Formula, System, Theory, Remark, "Mo 3d5/2 BE (vs. E_F, one-point calibration to experiment) [eV]", Mo 3d5/2 binding energy shift relative to the substrate peak [eV]
"Mo(110), with half a layer of O in threefold hollows (2×1)", "surface Mo atom (bonded to 2 O and 10 Mo, and to O of the adsorbate; 1.1 Å below the adsorbate-free surface's top heavy atom) beside intact adsorbed CoCp(CO)2, coverage 0.89 per nm²", RPBE ΔSCF on r²SCAN+rVV10 geometries, "its lab check passed, but had no case like this", 228.30, 0.41